DFT results

HgZn3OTe3 (R3m) by SevenNet-l3i5 (machine-learned potential) => lowest optical phonon at the zone centre (negative if imaginary) -164.5 cm⁻¹